Calculated properties

compound	case	functional	remark	integrated IR absorption intensity per cell, polarised along the surface normal [km/mol]
α-cristobalite SiO$_2$(101) slab bearing 4.9 single silanols (≡Si-OH) per square nanometer of surface	band of the antisymmetric Ta-O stretch of OH bonded to Ta (mixed with the bend of OH bonded to Ta; one mode per cell) at the reacting site before the step Ta-O-H* + HfCl4 → Ta-O-HfCl3* + HCl (earlier: TaCl5 binds at O-H and loses Cl as HCl, then H2O replaces the grafted group's Cl with OH, releasing HCl (four times)), computational cell 1.6 nm² in area	DFT-PBEsol	not checked against measurements	60